DFT results

ZB indium phosphide, selenium–phosphorus complex (Se_P–P_In), charge state +1, C_3v symmetry by PBEsol at r2SCAN's lattice → average P–P bond length over 3 bonds to the defect P in a 64-site supercell with one k-point 2.282 angstrom